Simulation summary

Formula, Symmetry, Method, Polycrystalline shear wave velocity [km s⁻¹], θ_D^el [K]
Al2In3P4As, Imm2, r²SCAN, 3.082, 354.5